First-principles data

* am-InGaZnO4, O atom (of a hydroxyl; neighbours In at 2.23 Å (which has 5 O), In at 2.28 Å (6 O), In at 2.52 Å (6 O); H at 0.974 Å; 0.97 Å from the defect) at interstitial H (charge +1; as a hydroxyl; nearest metals In at 2.4 Å, In at 2.6 Å, Ga at 2.9 Å, In at 3.0 Å and Ga at 3.1 Å): r²SCAN with half a core hole (remark: such values missed their lab check; a learned potential made the glass) E_onset(with defect) − E_onset(without defect) for the same atom's O K-edge absorption 2.12 eV, centre-of-gravity shift of the O K-edge absorption spectrum with respect to the same atom in the defect-free cell 1.16 eV